## tetragonal TmPd2Si2 (space group I4/mmm)
r2SCAN results
percent change in lattice parameter a per 1% change in volume: 0.43
percentage lattice strain Δc/c at 1% volume dilatation: 0.14

## 3R-calcium disilicide (space group R-3m)
r2SCAN results
percent change in lattice parameter a per 1% change in volume: 0.32
percentage lattice strain Δc/c at 1% volume dilatation: 0.36

## trigonal ScSiTe3 (space group P-31m)
r2SCAN+rVV10 results
percent change in lattice parameter a per 1% change in volume: 0.15
percentage lattice strain Δc/c at 1% volume dilatation: 0.70

## orthorhombic BaCuTe2O7 (space group Ama2)
r2SCAN results
percent change in lattice parameter a per 1% change in volume: 0.10
percent change in lattice parameter b per 1% change in volume: 0.69
percentage lattice strain Δc/c at 1% volume dilatation: 0.20